Calculations on Ra<sub>2</sub>TiSnO<sub>6</sub> (space group P6<sub>3</sub>mc) with G0W0@r2SCAN yield a calculated band gap by G0W0 to which the spectrum is moved of 4.92 eV and a calculated band gap by G0W0 of 4.92 eV. With G0W0@r2SCAN, we obtain for NbOCl<sub>2</sub> (space group C2) (gap: G0W0, wavelength: 589, thickness: 500) a calculated band gap by G0W0 to which the spectrum is moved of 2.30 eV. Calculations on AgNbMoO<sub>6</sub> (space group P2<sub>1</sub>) (gap: G0W0, wavelength: 589, thickness: 500) with G0W0@r2SCAN yield a calculated band gap by G0W0 to which the spectrum is moved of 3.55 eV. With G0W0@r2SCAN, we obtain for KTaMoO<sub>6</sub> (space group Cmm2) a calculated band gap by G0W0 to which the spectrum is moved of 3.38 eV and a calculated band gap by G0W0 of 3.38 eV. Calculations on ordered HfSn<sub>0.5</sub>Ge<sub>0.5</sub>Te<sub>3</sub> (space group Cm) (gap: G0W0, wavelength: 1064, thickness: 500) with G0W0@r2SCAN yield a calculated band gap by G0W0 to which the spectrum is moved of 0.64 eV. Calculations on ordered Cs<sub>0.5</sub>K<sub>2</sub>Li<sub>0.5</sub>Sb (space group P6<sub>3</sub>/mmc) (gap: G0W0, wavelength: 589, thickness: 50) with G0W0@r2SCAN yield a calculated band gap by G0W0 to which the spectrum is moved of 1.60 eV. Calculations on wurtzite ZnO (space group P63mc) (gap: G0W0, wavelength: 589, thickness: 500) with G0W0@r2SCAN yield a calculated band gap by G0W0 to which the spectrum is moved of 2.88 eV. As measured, it has a band gap of 3.2 eV (bulk). With G0W0@r2SCAN, we obtain for LiCa3SnSb (space group Pmc21) (gap: G0W0, wavelength: 1064, thickness: 500) a calculated band gap by G0W0 to which the spectrum is moved of 0.96 eV and a calculated band gap by G0W0 of 0.96 eV. Calculations on ScAs<sub>2</sub>P<sub>3</sub> (space group P2<sub>1</sub>/m) (gap: G0W0, wavelength: 1064, thickness: 500) with G0W0@r2SCAN yield a calculated band gap by G0W0 to which the spectrum is moved of 0.51 eV. Calculations on NaSnTeI (space group Pmm2) (gap: G0W0, wavelength: 1064, thickness: 500) with G0W0@r2SCAN yield a calculated band gap by G0W0 to which the spectrum is moved of 0.70 eV.